Relaxed structures from a DFT study of a Si vacancy near the interface of Al2O3 on 4H-SiC(0001)

They can include metastable forms and reference structures, such as a clean host or a free molecule. Learned potentials proposed many of the starting structures, and made any amorphous part.

A periodic cell (Al50C75H4O81Si74, charge +1, net moment 1 μB), relaxed in HSE06:
284
Lattice="11.0974 0 0 -0.4268 11.0892 0 0.2194 0.2714 24.2736" pbc="T T T"
C 8.172 0.791 0.107
C 10.319 3.076 0.229
C 7.306 3.74 0.215
C 4.272 4.431 0.18
C 6.475 6.647 0.228
C 0.427 8.201 0.213
C 5.575 9.616 0.169
C 0.049 0.083 0.288
C 5.162 1.514 0.298
C 3.42 7.508 0.282
C 8.669 8.905 0.251
C 2.579 10.472 0.273
C 2.208 2.33 0.372
C 1.281 5.229 0.373
C 9.451 5.972 0.434
Si 6.475 0.258 0.764
Si 8.599 2.512 0.784
Si 5.599 3.262 0.837
Si 4.73 6.183 0.768
Si 6.883 8.394 0.784
Si 8.99 10.676 0.846
Si 0.453 1.833 0.882
Si 7.722 5.443 0.905
Si 1.693 7.009 0.871
Si 3.913 9.203 0.898
Si 0.865 9.892 0.885
Si 3.485 1.065 0.979
Si 2.627 4.048 1.001
Si 9.904 7.694 0.99
Si 10.697 4.734 1.059
C 6.463 0.291 2.664
C 8.594 2.513 2.722
C 5.598 3.257 2.747
C 4.73 6.215 2.712
C 6.895 8.437 2.709
C 3.475 1.05 2.827
C 0.49 1.795 2.782
C 7.724 5.469 2.796
C 1.742 6.965 2.784
C 9.871 7.704 2.848
C 3.887 9.202 2.779
C 0.905 9.92 2.782
C 9.011 10.665 2.75
C 2.611 4.018 2.851
C 10.708 4.736 2.894
Si 6.883 1.998 3.33
Si 5.178 7.939 3.349
Si 7.292 10.174 3.342
Si 1.761 0.55 3.414
Si 9.867 1.298 3.385
Si 3.908 2.782 3.426
Si 8.982 4.225 3.429
Si 6.012 4.98 3.383
Si 3.039 5.754 3.413
Si 8.147 7.208 3.403
Si 2.184 8.694 3.409
Si 10.283 9.441 3.413
Si 4.367 10.911 3.383
Si 0.904 3.505 3.458
Si 0.05 6.477 3.462
C 1.808 0.546 5.309
C 9.883 1.301 5.291
C 6.833 1.809 5.268
C 3.899 2.773 5.313
C 0.908 3.505 5.336
C 8.966 4.216 5.321
C 6.021 4.942 5.289
C 3.038 5.738 5.309
C 0.045 6.476 5.341
C 8.127 7.25 5.302
C 5.17 7.927 5.266
C 2.208 8.719 5.31
C 10.252 9.459 5.308
C 7.146 10.315 5.274
C 4.547 10.962 5.3
C 6.465 0.305 5.542
Si 3.55 1.037 5.909
Si 0.502 1.775 5.929
Si 8.541 2.458 5.91
Si 5.62 3.186 5.901
Si 2.617 4.007 5.931
Si 10.701 4.728 5.938
Si 7.71 5.492 5.915
Si 4.75 6.202 5.915
Si 1.769 6.974 5.94
Si 9.848 7.721 5.923
Si 6.834 8.508 5.899
Si 3.957 9.214 5.905
Si 0.896 9.927 5.925
Si 8.939 10.698 5.902
C 3.516 1.021 7.804
C 0.49 1.767 7.815
C 8.531 2.488 7.81
C 5.634 3.223 7.801
C 2.621 3.996 7.819
C 10.705 4.727 7.821
C 7.728 5.5 7.8
C 4.754 6.214 7.808
C 1.764 6.958 7.824
C 9.856 7.714 7.802
C 6.859 8.489 7.8
C 3.915 9.211 7.813
C 0.894 9.909 7.812
C 8.945 10.669 7.798
Si 2.209 2.273 8.447
Si 10.278 2.987 8.431
Si 4.329 4.48 8.44
Si 9.436 5.991 8.441
Si 0.469 8.178 8.449
Si 8.573 8.935 8.441
Si 10.704 11.138 8.434
Si 8.111 0.786 8.496
Si 5.181 1.541 8.489
Si 7.313 3.786 8.458
Si 1.328 5.221 8.457
Si 6.451 6.722 8.453
Si 3.473 7.449 8.452
Si 5.59 9.647 8.532
Si 2.601 10.412 8.455
C 5.178 1.55 10.326
C 10.263 2.981 10.306
C 4.331 4.486 10.331
C 9.454 6.005 10.309
C 6.463 6.714 10.331
C 3.455 7.446 10.345
C 0.479 8.161 10.338
C 8.568 8.941 10.315
C 10.717 11.115 10.313
C 8.103 0.783 10.359
C 2.201 2.277 10.352
C 7.32 3.806 10.37
C 1.326 5.202 10.361
C 5.58 9.658 10.392
C 2.602 10.424 10.356
Si 0.47 1.761 10.896
Si 8.55 2.517 10.911
Si 5.627 3.279 10.94
Si 10.681 4.725 10.935
Si 4.763 6.223 10.939
Si 8.997 10.651 10.918
Si 6.398 0.294 11.024
Si 3.476 1.059 10.975
Si 2.626 4.003 10.951
Si 7.785 5.555 11.034
Si 1.747 6.92 10.966
Si 9.856 7.723 10.962
Si 6.882 8.418 11.008
Si 3.858 9.165 10.971
Si 0.897 9.875 10.953
H 0.5 1.719 12.369
H 4.739 6.196 12.428
O 10.557 4.654 12.513
O 9.067 10.742 12.544
O 6.166 0.335 12.636
O 3.63 1.154 12.641
O 8.427 2.447 12.563
O 5.611 3.195 12.603
O 2.785 4.019 12.627
O 1.835 6.876 12.623
O 9.744 7.904 12.609
O 6.909 8.296 12.6
O 3.75 9.258 12.613
O 0.882 9.673 12.591
O 7.983 5.734 12.654
Al 4.232 10.824 13.5
Al 4.015 2.907 13.574
Al 8.111 7.433 13.562
Al 9.372 4.091 13.678
Al 1.998 8.481 13.686
Al 10.173 9.429 13.7
Al 9.568 1.036 13.765
Al 6.908 2.374 13.775
Al 2.553 5.418 13.944
O 10.335 2.608 14.131
O 10.49 11.115 14.401
O 7.959 1.031 14.606
O 5.142 1.956 14.642
O 7.749 3.781 14.586
O 8.701 8.908 14.615
O 2.714 10.144 14.598
O 3.932 4.393 14.733
O 2.869 7.081 14.725
O 0.473 8.763 14.777
O 2.034 1.686 14.871
Al 1.097 11.062 14.888
O 1.263 4.55 14.955
Al 0.708 2.802 15.064
O 9.775 5.217 15.054
O 5.144 10.471 15.146
O 7.637 6.822 15.238
Al 7.959 5.143 15.731
Al 6.683 11.185 15.785
Al 0.143 5.489 15.988
Al 3.819 9.619 16.078
Al 8.153 8.386 16.224
Al 4.745 1.381 16.255
Al 4.444 4.394 16.424
Al 2.838 7.165 16.487
O 10.96 2.392 16.635
O 0.975 6.892 16.625
Al 0.375 8.619 16.61
O 0.584 10.688 16.623
O 6.234 4.376 16.755
O 4.524 8.01 16.826
O 2.305 8.887 16.843
O 6.405 1.387 16.894
O 7.367 10.016 16.895
O 3.467 11.127 17.026
O 4.052 2.777 17.141
O 9.707 8.461 17.153
O 8.895 5.074 17.32
O 3.253 5.536 17.264
Al 0.236 0.956 17.582
O 0.353 4.703 17.637
Al 6.854 2.951 17.701
O 7.292 7.45 17.71
Al 10.043 3.572 17.755
Al 1.917 10.444 17.861
O 8.536 2.633 18.092
Al 5.629 7.784 18.203
O 1.849 1.098 18.388
Al 1.883 5.168 18.418
Al 8.642 6.484 18.364
O 9.657 11.222 18.543
Al 3.28 2.114 18.585
O 0.582 9.069 18.622
Al 7.128 10.313 18.684
O 5.548 9.484 18.888
Al 9.899 9.076 18.979
O 10.645 2.607 19.227
O 2.378 3.556 19.208
O 2.703 9.985 19.344
Al 9.152 1.458 19.398
O 6.164 3.464 19.36
O 9.819 7.245 19.425
O 7.375 0.814 19.548
O 4.603 1.187 19.482
O 5.36 6.461 19.512
O 8.192 9.304 19.614
O 1.695 6.433 19.684
Al 4.309 10.467 19.675
O 8.134 5.516 19.768
Al 1.78 8.421 19.841
Al 6.477 5.12 19.947
Al 1.014 2.838 20.122
Al 5.917 2.054 20.455
O 3.371 8.121 20.622
Al 9.43 6.295 20.927
O 10.207 9.698 20.965
O 1.518 1.369 21.055
Al 4.425 6.885 21.055
O 9.621 1.159 21.198
O 0.679 4.179 21.2
Al 1.506 5.812 21.429
Al 8.516 9.187 21.411
O 4.505 10.321 21.439
Al 11.155 0.262 21.498
O 1.367 9.095 21.526
O 4.418 2.556 21.609
O 3.421 5.469 21.608
O 11.024 6.844 21.738
O 8.279 7.401 21.717
O 7.205 2.342 21.787
O 6.446 5.146 21.783
O 5.722 7.869 21.856
O 9.248 4.698 22.021
Al 3.025 9.325 22.048
O 7.265 10.358 21.966
Al 2.986 1.441 22.134
Al 8.259 0.943 22.367
Al 7.659 3.959 22.518
Al -0.01 8.529 22.528
Al 5.748 9.589 22.48
Al 3.939 4.064 22.62
Al 6.883 6.782 22.57
Al 10.84 4.22 22.742
O 3.525 8.054 23.147
O 9.357 9.142 23.131
O 2.759 10.961 23.05
O 0.384 0.342 23.151
O 2.611 2.813 23.193
O 1.226 5.265 23.234
H 5.34 1.796 23.479
H 9.724 6.289 23.62

A periodic cell (Al50C75H4O81Si74, charge +1, net moment 1 μB), relaxed in HSE06:
284
Lattice="11.0974 0 0 -0.4268 11.0892 0 0.2194 0.2714 24.2736" pbc="T T T"
C 8.172 0.791 0.107
C 10.319 3.076 0.229
C 7.306 3.74 0.215
C 4.272 4.431 0.181
C 6.475 6.647 0.228
C 0.427 8.201 0.213
C 5.575 9.616 0.17
C 0.048 0.083 0.288
C 5.162 1.514 0.299
C 3.42 7.508 0.282
C 8.669 8.905 0.252
C 2.579 10.472 0.274
C 2.208 2.33 0.372
C 1.281 5.229 0.373
C 9.451 5.972 0.435
Si 6.475 0.259 0.764
Si 8.599 2.512 0.784
Si 5.599 3.262 0.837
Si 4.73 6.183 0.768
Si 6.883 8.394 0.784
Si 8.99 10.676 0.847
Si 0.453 1.833 0.882
Si 7.721 5.443 0.905
Si 1.693 7.01 0.871
Si 3.913 9.204 0.898
Si 0.864 9.892 0.885
Si 3.484 1.065 0.979
Si 2.627 4.048 1.001
Si 9.904 7.695 0.99
Si 10.696 4.734 1.059
C 6.463 0.292 2.665
C 8.593 2.513 2.722
C 5.598 3.257 2.747
C 4.729 6.215 2.712
C 6.895 8.437 2.709
C 3.475 1.05 2.827
C 0.49 1.795 2.782
C 7.723 5.469 2.796
C 1.742 6.965 2.784
C 9.871 7.704 2.848
C 3.887 9.202 2.779
C 0.905 9.921 2.783
C 9.011 10.665 2.751
C 2.611 4.019 2.851
C 10.708 4.736 2.894
Si 6.883 1.998 3.33
Si 5.178 7.939 3.349
Si 7.291 10.174 3.342
Si 1.761 0.551 3.414
Si 9.866 1.298 3.385
Si 3.908 2.782 3.426
Si 8.982 4.225 3.429
Si 6.012 4.98 3.383
Si 3.039 5.754 3.413
Si 8.147 7.209 3.403
Si 2.184 8.694 3.409
Si 10.283 9.442 3.414
Si 4.367 10.911 3.384
Si 0.904 3.505 3.459
Si 0.05 6.477 3.462
C 1.808 0.547 5.31
C 9.883 1.301 5.291
C 6.833 1.809 5.268
C 3.898 2.774 5.313
C 0.908 3.506 5.336
C 8.966 4.216 5.321
C 6.021 4.943 5.289
C 3.038 5.738 5.309
C 0.045 6.476 5.342
C 8.127 7.25 5.302
C 5.17 7.927 5.266
C 2.208 8.719 5.31
C 10.252 9.459 5.309
C 7.146 10.316 5.274
C 4.547 10.962 5.3
C 6.465 0.306 5.542
Si 3.55 1.038 5.909
Si 0.501 1.776 5.929
Si 8.54 2.458 5.91
Si 5.62 3.186 5.902
Si 2.617 4.008 5.931
Si 10.701 4.728 5.938
Si 7.71 5.492 5.916
Si 4.75 6.202 5.915
Si 1.769 6.975 5.94
Si 9.848 7.721 5.923
Si 6.833 8.508 5.9
Si 3.957 9.214 5.906
Si 0.896 9.927 5.925
Si 8.938 10.698 5.902
C 3.516 1.022 7.804
C 0.49 1.768 7.815
C 8.531 2.489 7.81
C 5.634 3.224 7.801
C 2.621 3.996 7.819
C 10.705 4.727 7.822
C 7.728 5.501 7.8
C 4.754 6.215 7.808
C 1.764 6.958 7.825
C 9.856 7.714 7.802
C 6.858 8.489 7.8
C 3.915 9.211 7.813
C 0.894 9.909 7.812
C 8.945 10.669 7.798
Si 2.209 2.273 8.447
Si 10.277 2.987 8.431
Si 4.329 4.481 8.44
Si 9.436 5.991 8.441
Si 0.469 8.179 8.449
Si 8.573 8.935 8.441
Si 10.704 11.138 8.434
Si 8.111 0.786 8.496
Si 5.181 1.542 8.489
Si 7.312 3.787 8.458
Si 1.328 5.221 8.457
Si 6.451 6.722 8.453
Si 3.473 7.45 8.452
Si 5.59 9.647 8.533
Si 2.601 10.412 8.455
C 5.178 1.55 10.326
C 10.263 2.982 10.307
C 4.331 4.486 10.331
C 9.454 6.005 10.309
C 6.463 6.715 10.331
C 3.455 7.447 10.345
C 0.478 8.161 10.338
C 8.568 8.941 10.315
C 10.717 11.115 10.313
C 8.103 0.783 10.359
C 2.201 2.277 10.352
C 7.32 3.806 10.37
C 1.326 5.202 10.361
C 5.58 9.658 10.392
C 2.602 10.424 10.356
Si 0.47 1.761 10.896
Si 8.55 2.517 10.911
Si 5.627 3.28 10.94
Si 10.681 4.726 10.935
Si 4.763 6.224 10.94
Si 8.997 10.651 10.919
Si 6.398 0.294 11.024
Si 3.476 1.06 10.975
Si 2.626 4.003 10.951
Si 7.785 5.556 11.034
Si 1.747 6.92 10.966
Si 9.856 7.723 10.962
Si 6.882 8.419 11.009
Si 3.858 9.165 10.971
Si 0.897 9.875 10.953
H 0.5 1.72 12.369
H 4.739 6.197 12.428
O 10.556 4.654 12.513
O 9.067 10.742 12.544
O 6.166 0.336 12.636
O 3.63 1.154 12.641
O 8.427 2.447 12.563
O 5.611 3.195 12.603
O 2.785 4.019 12.627
O 1.835 6.877 12.623
O 9.744 7.904 12.609
O 6.909 8.296 12.6
O 3.751 9.259 12.613
O 0.883 9.673 12.591
O 7.982 5.735 12.653
Al 4.233 10.824 13.501
Al 4.016 2.907 13.574
Al 8.111 7.433 13.562
Al 9.372 4.09 13.68
Al 1.997 8.48 13.687
Al 10.173 9.428 13.7
Al 9.568 1.036 13.767
Al 6.908 2.373 13.776
Al 2.553 5.417 13.945
O 10.336 2.607 14.131
O 10.49 11.114 14.401
O 7.959 1.031 14.607
O 5.143 1.956 14.642
O 7.749 3.781 14.586
O 8.7 8.908 14.615
O 2.713 10.144 14.598
O 3.932 4.393 14.734
O 2.869 7.081 14.725
O 0.472 8.762 14.777
O 2.034 1.686 14.873
Al 1.097 11.062 14.889
O 1.262 4.55 14.955
Al 0.708 2.802 15.066
O 9.775 5.217 15.055
O 5.143 10.471 15.146
O 7.637 6.822 15.238
Al 7.959 5.143 15.732
Al 6.682 11.185 15.786
Al 0.143 5.488 15.989
Al 3.819 9.619 16.078
Al 8.153 8.386 16.225
Al 4.745 1.381 16.256
Al 4.445 4.394 16.424
Al 2.838 7.165 16.487
O 10.96 2.392 16.636
O 0.975 6.891 16.626
Al 0.375 8.619 16.61
O 0.584 10.687 16.624
O 6.235 4.376 16.755
O 4.524 8.01 16.826
O 2.305 8.887 16.843
O 6.404 1.387 16.894
O 7.367 10.016 16.896
O 3.467 11.127 17.025
O 4.052 2.777 17.141
O 9.707 8.461 17.153
O 8.895 5.074 17.32
O 3.253 5.536 17.264
Al 0.236 0.956 17.582
O 0.353 4.702 17.637
Al 6.854 2.951 17.701
O 7.291 7.449 17.711
Al 10.043 3.572 17.756
Al 1.917 10.444 17.861
O 8.535 2.632 18.092
Al 5.629 7.784 18.203
O 1.849 1.098 18.388
Al 1.883 5.168 18.418
Al 8.642 6.484 18.365
O 9.657 11.222 18.544
Al 3.28 2.114 18.585
O 0.582 9.069 18.623
Al 7.127 10.313 18.684
O 5.547 9.484 18.888
Al 9.899 9.076 18.979
O 10.644 2.607 19.228
O 2.378 3.556 19.208
O 2.703 9.985 19.344
Al 9.152 1.458 19.399
O 6.164 3.464 19.36
O 9.819 7.245 19.425
O 7.375 0.814 19.548
O 4.603 1.187 19.482
O 5.36 6.461 19.512
O 8.192 9.304 19.614
O 1.695 6.433 19.684
Al 4.309 10.467 19.675
O 8.134 5.516 19.768
Al 1.779 8.421 19.841
Al 6.477 5.12 19.947
Al 1.014 2.837 20.122
Al 5.917 2.054 20.455
O 3.371 8.121 20.623
Al 9.43 6.295 20.928
O 10.207 9.698 20.966
O 1.518 1.369 21.055
Al 4.425 6.885 21.055
O 9.621 1.159 21.198
O 0.679 4.179 21.2
Al 1.506 5.812 21.429
Al 8.516 9.187 21.411
O 4.504 10.321 21.439
Al 11.155 0.262 21.499
O 1.367 9.096 21.526
O 4.418 2.556 21.609
O 3.421 5.469 21.608
O 11.024 6.844 21.738
O 8.279 7.4 21.717
O 7.205 2.342 21.788
O 6.446 5.146 21.783
O 5.722 7.869 21.857
O 9.247 4.698 22.021
Al 3.025 9.325 22.048
O 7.264 10.358 21.966
Al 2.986 1.441 22.135
Al 8.259 0.942 22.367
Al 7.659 3.959 22.518
Al -0.011 8.529 22.528
Al 5.748 9.589 22.48
Al 3.939 4.064 22.62
Al 6.883 6.782 22.57
Al 10.84 4.22 22.742
O 3.525 8.054 23.148
O 9.356 9.142 23.131
O 2.759 10.961 23.051
O 0.384 0.342 23.151
O 2.612 2.813 23.193
O 1.226 5.265 23.234
H 5.34 1.796 23.48
H 9.723 6.289 23.62

A periodic cell (Al50C75H4O81Si74, net moment 2 μB), relaxed in HSE06:
284
Lattice="11.0974 0 0 -0.4268 11.0892 0 0.2194 0.2714 24.2736" pbc="T T T"
C 8.171 0.802 0.127
C 10.334 3.088 0.218
C 7.314 3.759 0.203
C 4.275 4.45 0.177
C 6.479 6.67 0.236
C 0.431 8.215 0.217
C 5.576 9.633 0.195
C 0.043 0.092 0.312
C 5.167 1.525 0.326
C 3.427 7.53 0.303
C 8.667 8.918 0.273
C 2.582 10.486 0.299
C 2.216 2.337 0.4
C 1.293 5.242 0.373
C 9.461 5.986 0.431
Si 6.478 0.273 0.806
Si 8.61 2.533 0.775
Si 5.606 3.283 0.831
Si 4.734 6.2 0.779
Si 6.884 8.415 0.818
Si 0.455 1.843 0.899
Si 7.73 5.461 0.903
Si 1.7 7.022 0.879
Si 3.917 9.224 0.937
Si 0.866 9.904 0.903
Si 8.98 10.685 0.885
Si 3.495 1.071 1.02
Si 2.638 4.059 1.016
Si 9.909 7.708 1
Si 10.708 4.747 1.057
C 6.465 0.314 2.719
C 8.619 2.549 2.693
C 5.602 3.296 2.729
C 4.732 6.23 2.713
C 6.892 8.46 2.746
C 0.483 1.801 2.797
C 7.733 5.488 2.786
C 1.751 6.973 2.786
C 3.893 9.223 2.816
C 0.903 9.931 2.793
C 8.986 10.675 2.795
C 3.491 1.05 2.873
C 2.627 4.019 2.865
C 10.726 4.75 2.888
C 9.877 7.717 2.853
Si 6.905 2.055 3.286
Si 1.759 0.56 3.434
Si 9.844 1.317 3.406
Si 3.942 2.788 3.449
Si 8.998 4.253 3.425
Si 6.023 5.01 3.385
Si 3.047 5.759 3.423
Si 8.153 7.222 3.414
Si 5.176 7.947 3.377
Si 2.182 8.7 3.425
Si 10.279 9.456 3.432
Si 7.261 10.195 3.438
Si 0.914 3.511 3.466
Si 0.059 6.488 3.467
Si 4.393 10.918 3.476
C 1.779 0.56 5.318
C 9.761 1.342 5.302
C 4.025 2.755 5.328
C 0.933 3.502 5.339
C 9.004 4.276 5.306
C 6.045 5.011 5.278
C 3.047 5.73 5.314
C 0.053 6.482 5.341
C 8.151 7.245 5.303
C 5.161 7.924 5.283
C 2.175 8.695 5.314
C 10.244 9.475 5.315
C 7.119 10.248 5.388
C 4.508 10.889 5.404
Si 3.541 1.035 5.942
Si 0.448 1.789 5.938
Si 8.423 2.609 5.94
Si 5.787 3.275 5.947
Si 2.669 3.989 5.94
Si 10.726 4.74 5.943
Si 7.736 5.519 5.921
Si 4.751 6.209 5.931
Si 1.763 6.96 5.949
Si 9.857 7.728 5.932
Si 6.843 8.441 5.939
Si 3.901 9.158 5.942
Si 0.887 9.928 5.937
Si 8.919 10.701 5.935
C 5.915 10.98 6.083
C 6.423 0.224 7.611
C 3.462 1.032 7.809
C 0.471 1.768 7.815
C 8.551 2.514 7.82
C 5.627 3.257 7.823
C 2.623 3.987 7.819
C 10.713 4.725 7.823
C 7.737 5.482 7.806
C 4.749 6.204 7.819
C 1.755 6.937 7.83
C 9.861 7.704 7.806
C 6.863 8.415 7.817
C 3.877 9.15 7.826
C 0.899 9.899 7.816
C 8.995 10.654 7.805
Si 8.104 0.767 8.377
Si 5.19 1.505 8.366
Si 2.189 2.264 8.439
Si 10.272 2.989 8.426
Si 4.33 4.476 8.44
Si 9.439 5.982 8.442
Si 8.568 8.923 8.437
Si 5.584 9.633 8.449
Si 2.604 10.399 8.449
Si 10.711 11.125 8.43
Si 7.315 3.775 8.475
Si 1.329 5.209 8.454
Si 6.457 6.693 8.462
Si 3.46 7.428 8.46
Si 0.47 8.169 8.45
C 8.089 0.764 10.287
C 5.188 1.523 10.252
C 2.195 2.267 10.347
C 10.263 2.972 10.306
C 4.327 4.471 10.332
C 9.455 5.994 10.313
C 6.462 6.688 10.344
C 0.479 8.153 10.342
C 8.565 8.925 10.31
C 2.603 10.411 10.35
C 10.718 11.107 10.309
C 7.325 3.795 10.38
C 1.324 5.19 10.36
C 3.451 7.425 10.354
C 5.577 9.638 10.355
Si 3.493 1.053 10.934
Si 0.468 1.75 10.89
Si 8.545 2.482 10.878
Si 5.624 3.245 10.899
Si 2.623 3.989 10.94
Si 10.682 4.712 10.932
Si 4.76 6.202 10.946
Si 3.869 9.151 10.95
Si 0.899 9.873 10.944
Si 8.982 10.648 10.883
Si 6.395 0.275 10.964
Si 7.786 5.536 11.039
Si 1.746 6.907 10.964
Si 9.852 7.716 10.955
Si 6.868 8.409 10.992
H 0.492 1.708 12.365
H 4.727 6.172 12.436
O 8.431 2.397 12.541
O 10.57 4.648 12.514
O 9.056 10.737 12.517
O 6.169 0.329 12.592
O 3.642 1.155 12.611
O 5.614 3.169 12.572
O 2.78 4.008 12.621
O 1.827 6.864 12.627
O 9.742 7.899 12.607
O 6.905 8.279 12.59
O 3.744 9.248 12.602
O 0.881 9.678 12.588
O 8.004 5.71 12.665
Al 4.028 2.904 13.538
Al 8.109 7.426 13.55
Al 4.239 10.824 13.462
Al 9.549 1.044 13.725
Al 6.907 2.351 13.737
Al 9.364 4.101 13.661
Al 2.009 8.486 13.662
Al 10.153 9.436 13.674
Al 2.549 5.413 13.925
O 10.317 2.611 14.132
O 10.46 11.115 14.392
O 7.949 1.022 14.595
O 5.137 1.952 14.625
O 7.741 3.769 14.566
O 8.694 8.903 14.609
O 2.714 10.137 14.587
O 3.934 4.388 14.718
O 2.871 7.078 14.718
O 0.474 8.789 14.766
O 2.007 1.652 14.875
Al 1.071 11.027 14.863
O 1.264 4.536 14.952
Al 0.697 2.785 15.051
O 9.769 5.211 15.053
O 5.138 10.476 15.135
O 7.634 6.815 15.236
Al 7.956 5.13 15.715
Al 6.678 11.183 15.776
Al 0.143 5.478 15.975
Al 3.808 9.62 16.058
Al 4.737 1.372 16.233
Al 8.15 8.382 16.215
Al 4.437 4.384 16.406
Al 2.831 7.162 16.476
O 10.957 2.39 16.64
O 0.964 6.891 16.605
Al 0.368 8.62 16.59
O 0.573 10.671 16.619
O 6.226 4.368 16.748
O 4.519 8.013 16.822
O 2.297 8.881 16.836
O 6.395 1.383 16.889
O 7.36 10.014 16.893
O 3.46 11.123 17.02
O 4.043 2.767 17.127
O 9.704 8.464 17.149
O 8.882 5.065 17.315
O 3.247 5.531 17.255
Al 0.231 0.941 17.565
O 0.345 4.705 17.634
Al 6.847 2.945 17.694
O 7.289 7.451 17.709
Al 10.038 3.569 17.755
Al 1.914 10.433 17.854
O 8.528 2.628 18.091
Al 5.626 7.789 18.195
O 1.84 1.085 18.389
Al 1.88 5.163 18.412
Al 8.637 6.477 18.357
O 9.651 11.228 18.543
Al 3.273 2.103 18.57
O 0.578 9.072 18.634
Al 7.127 10.315 18.681
O 5.548 9.483 18.893
Al 9.894 9.071 18.974
O 10.631 2.622 19.244
O 2.372 3.546 19.198
O 2.714 9.969 19.331
Al 9.148 1.461 19.403
O 6.16 3.467 19.36
O 9.816 7.242 19.416
O 7.369 0.814 19.548
O 4.597 1.188 19.485
O 5.357 6.468 19.51
O 8.192 9.31 19.618
O 1.698 6.432 19.675
Al 4.31 10.47 19.679
O 8.131 5.518 19.765
Al 6.474 5.125 19.945
Al 1.776 8.429 19.851
Al 1.011 2.838 20.125
Al 5.913 2.06 20.459
O 3.35 8.114 20.655
Al 9.433 6.302 20.925
O 10.199 9.699 20.983
O 1.514 1.374 21.072
Al 4.431 6.891 21.056
O 9.613 1.156 21.206
O 0.695 4.186 21.2
Al 1.517 5.822 21.424
Al 8.507 9.195 21.421
O 4.497 10.325 21.445
Al 11.15 0.264 21.516
O 1.362 9.13 21.532
O 4.416 2.56 21.616
O 3.43 5.472 21.604
O 11.033 6.861 21.73
O 8.281 7.405 21.714
O 7.207 2.349 21.789
O 6.452 5.158 21.781
O 5.724 7.878 21.857
O 9.26 4.707 22.013
O 7.252 10.363 21.977
Al 3.018 9.338 22.069
Al 2.988 1.447 22.152
Al 8.254 0.945 22.385
Al 7.667 3.971 22.512
Al -0.016 8.548 22.535
Al 5.736 9.594 22.505
Al 3.936 4.072 22.63
Al 6.886 6.795 22.579
Al 10.855 4.233 22.741
O 9.341 9.144 23.147
O 2.761 10.973 23.073
O 0.352 0.335 23.172
O 2.622 2.812 23.217
O 1.244 5.279 23.23
O 3.547 8.09 23.171
H 5.343 1.78 23.507
H 9.738 6.308 23.617
